According to ωB97M-V with measured sublimation enthalpies and rev-vdW-DF2's formation energy of the solid, the reaction Ti(CH3)Cl3(g) + 7/4 Si2H6(g) → TiSi2(s) + 3/2 SiCl2(g) + 19/4 H2(g) + CH4(g) (remark: this method missed its lab check) has a reaction enthalpy at 298 K of -0.45 eV.